| formula | symmetry | case | method | result |
|---|---|---|---|---|
| TaCo2B2 | I4/mmm | -0.75% biaxial strain in the (110) plane | SevenNet-l3i5 (machine-learned potential) | volume per atom 9.6 Å3/atom |
| HfYB4 | Pmmm | - | PBEsol | Debye temperature from elastic constants 747.5 K |
| RhPdAg$_{4}$ | Pmmm | - | BLYP | total magnetic moment per atom 0.09 μ_B/atom |
| MnAl$_{2}$ | P4/mmm | - | LDA | mean density of states in a window of roughly ±0.2 eV centred on E$_{F}$ 0.674 states/eV per atom; average v$_{F}$ 3.219 10⁵ m/s; spin polarization around the Fermi energy 6.38 %; highest spin magnetic moment among all atomic sites 1.280 μ_B |